Simulation summary

Task: estimate the r²SCAN on r²SCAN+rVV10 geometries result for a surface Ti atom (bonded to 5 O, and to O of the adsorbate; 1.6 Å below the adsorbate-free surface's top heavy atom) beside intact adsorbed acetylacetone (enol) on hydroxylated (001) face of anatase-phase TiO2 bearing 4.7 terminal OH groups per square nanometer (surface concentration Γ = 0.78 nm⁻²) (remark: the real surface's full reconstruction is left out).
Answer: ground-state q_Bader(Ti) 2.34 e

Q: What does r²SCAN on r²SCAN+rVV10 geometries give for a Ti atom (in Cl3Ti; bonded to 3 Cl, and to 2 O of the surface) of the adsorbed product of the step O-H* + TiCl4 → O-TiCl3* + HCl on hydroxylated m-ZrO2(-111) at a bridging OH coverage of 4.5 nm⁻² (surface concentration Γ = 0.75 nm⁻²) (remark: the product may have lower forms; less sure, as electrons probably drifted into a level that the hole pulls down)?
A: The atoms-in-molecules (AIM) charge on Ti with the core vacancy present and its charge counted is 1.87 e and the ΔN_Bader of the adsorbate (core-hole state minus ground state, overestimates charge transfer) is 0.64.

Task: estimate the DFT (r2SCAN) result for Ti_i in amorphous LaAlO3 (charge state +3, averaged over the lowest-energy site in each cell) (remark: a learned potential made the glass).
Answer: Bader charge on the Ti atom 1.96 e and total magnetic moment 1 μB

Task: estimate the DFT (r2SCAN) result for interstitial Ti (Ti(i)) diffusion in Nb2N (P-31m, #162).
Answer: titanium Bader net charge in the minimum-energy state 0.48 e, μ(Ti) in the lowest-energy state 0 μB, ΔV_rel (ground state) 18.4 Å³, shortest Ti–N interatomic distance in the most stable configuration 2.22 Å and shortest Ti–Nb interatomic distance in the most stable configuration 2.30 Å

Q: What does r²SCAN on r²SCAN+rVV10 geometries give for a Ti atom (bonded to 4 F, and to 2 O of the surface) of intact adsorbed TiF4 on hydroxylated m-HfO2(-111) with terminal and bridging OH coverages of 2.3 and 2.3 nm⁻² (surface concentration Γ = 0.76 nm⁻²) (remark: less sure, as electrons probably drifted into a level that the hole pulls down)?
A: The atoms-in-molecules (AIM) charge on Ti with the core vacancy present and its charge counted is 2.22 e and the ΔN_Bader of the adsorbate (core-hole state minus ground state, overestimates charge transfer) is 0.70.

Task: estimate the r²SCAN on r²SCAN+rVV10 geometries result for a surface Ti atom (bonded to H and 5 N; 0.1 Å above the adsorbate-free surface's top heavy atom) beside the adsorbed product of the step SiH4 → SiH3* + H* on bare TiN(100) (coverage 0.86 per nm²) (remark: the program warned about the relaxation's electronic state; the product may have lower forms).
Answer: ground-state q_Bader(Ti) 1.89 e and atoms-in-molecules (AIM) charge on Ti with the core vacancy present and its charge counted 1.50 e

Q: What does r²SCAN on r²SCAN+rVV10 geometries give for a surface Ti atom (bonded to 12 Ti, and to W of the adsorbate; 0.6 Å below the adsorbate-free surface's top heavy atom) beside the adsorbed product of the step WCl5 → WCl4* + Cl* on pristine titanium (0001) substrate (surface concentration Γ = 0.84 nm⁻²) (remark: the product may have lower forms)?
A: The ground-state q_Bader(Ti) is 0.22 e and the atoms-in-molecules (AIM) charge on Ti with the core vacancy present and its charge counted is -0.50 e.

Task: estimate the DFT (r2SCAN) result for interstitial Ti (Ti(i)) diffusion in MoC (P-6m2, #187).
Answer: net Bader charge of the Ti atom in the transition state 0.89 e, magnetic moment of Ti at the transition state 0 μB, relaxation volume at the saddle point 18.9 Å³, closest Ti-C contact in the saddle-point configuration 1.96 Å and closest Ti-Mo contact in the saddle-point configuration 2.24 Å